| Formula | Space group | System | Theory | Remark | Tangential stress [GPa] |
|---|---|---|---|---|---|
| Ti3Au5 | P4/mmm | +1.5% shear strain between [001] and [100] | DFT-PBEsol | - | 1.104 |
| CdPd₂Pt₅ | No. 139 | applied [001]–[100] shear of +1.8% | MACE-MPA-0 (machine-learned potential) | - | 1.478 |
| Ru7Al | Fm-3m | +6.75% shear strain between [110] and [001] | DFT-r2SCAN | - | 12.49 |
| LiNb13O33 | C2/m | +0.75% shear strain between [100] and [010] | DFT-r2SCAN | - | 0.131 |
| Bi₅InSr₂ | No. 65 | applied [100]–[010] shear of +6.75% | DFT-PBEsol | - | 1.752 |
| Ba2CuInO3S | P4/nmm | +4.5% shear strain between [110] and [001] | vdW-DF | - | 1.823 |
| C₇H₁₃ClN₂O₅ | No. 14 | applied [001]–[010] shear of +3.6% | DFT (LDA) | doubtful: the cell isn't fully relaxed | 0.122 |
| rhombohedral BaBiO₃ | - | applied [0001]–[11-20] shear of +1.2% | DFT-r2SCAN | - | 0.334 |